[HSEsol] AlCo2Hf (I4/mmm, tetragonal): atomic volume = 13 Å³ per atom
[HSE06] Ni3CoLu2 (R-3m, rhombohedral): lowest Γ-point phonon frequency excluding acoustic modes (imaginary reported as negative) = 105.7 cm⁻¹
[DD-r²SCANH] MnGa2S4 (I-4), +3% biaxial strain in the (001) plane, other dimensions held: highest spin moment of any atom = 4.549 Bohr magnetons
[PET-MAD-S 1.6 (machine-learned potential)] Al4NbTi (F-43m, cubic): atomic volume = 16 Å³ per atom
[r²SCAN] Cd3PbS4 (Cm, monoclinic) (remark: without LO-TO splitting): top zone-centre optical mode = 307 cm⁻¹
[SevenNet-l3i5 (machine-learned potential)] HfSi (P63/mmc, hexagonal): relative total energy (Cmcm phase taken as zero) = 794.8 meV/atom
[r²SCAN+D3(BJ)] Al2SrS4 (I422, tetragonal), ε_biax = -1.6% in the (110) plane: lowest Γ-point phonon frequency excluding acoustic modes (imaginary reported as negative) = 62.57 cm⁻¹, ε_∞ (isotropic average) = 4.352, orientationally averaged refractive index in the long-wavelength limit = 2.086
[PET-OMat-S (machine-learned potential)] Ca2PdNiZn (Imm2), -1.5% biaxial strain in the (001) plane: atomic volume = 20 Å³ per atom